## W3ZnK4O12 in P212121
HSE06 results
calculated electronic band gap: 6.1 eV

## W2Sc5C7 in Cmmm
anisotropic Eliashberg theory in PBEsol results
anisotropic Eliashberg Tc: 0.0 K